Formula; Space group; Case; Theory; Result
indium phosphate; #62; +1.2% [010] uniaxial strain; r2SCAN meta-GGA; "total energy per atom referenced to zero strain 0.614 meV/atom; axial stress under uniaxial loading (tensile positive) 1.637 GPa"
S3Se4Sn4Te; -; atomically thin sheet; DFT (PBEsol); ionization energy 5.9 eV
B20 ruthenium monosilicide; -; pressure: 4.5 GPa; DFT (PBE); atomic volume 13 Å³ per atom
scandium; #166; +2% biaxial strain in (0001), no Poisson relaxation; DFT (PBEsol); "density of states N(E) averaged over approximately E_F ± 0.2 eV 1.915 states/eV per atom; Fermi-surface average of v_F 2.086 10⁵ m/s; total energy per atom referenced to zero strain 7.654 meV/atom; avg. in-plane stress (+ = tension) 2.519 GPa"